Calculated properties

When Sc5AgGa2 [No. 140] is calculated with DFT (r2SCAN), the DOS(EF) is 0.90 per eV per atom.